When NdRhGe2 (space group Cmcm, No. 63) is calculated with DFT-r2SCAN, the colour CIELAB (L*) is 74, the colour CIELAB (a*) is 2, the colour CIELAB (b*) is 9 and the colour CIELAB (C*) is 9. We ran DFT-r2SCAN on ScZr2Pd3 (space group P4/mmm, No. 123) and found that its resistivity times mean free path along worst axis is 14.7 ×10⁻¹⁶ Ω m².